First-principles data

r²SCAN+rVV10 run on orthorhombic lanthanum bismuth telluride La5Bi4Te in Immm finished: ω_p,a = 2.64 eV, plasma frequency along the b axis = 2.73 eV, ω_p,c = 2.47 eV, highest Drude plasma frequency along any direction = 2.73 eV
r²SCAN+rVV10 run on monoclinic indium bismuth telluride In5Bi2Te in Cm finished: ω_p,a = 5.22 eV, plasma frequency along the b axis = 6.13 eV, ω_p,c = 4.98 eV, highest Drude plasma frequency along any direction = 6.13 eV